formula & space group & system & method & formation energy [eV] \\
\hline
Sr4PbO5 & #79 & neutral Pb-on-Sr antisite defect, 30-atom supercell, elemental reference states & DFT (PBEsol) & 3.61 \\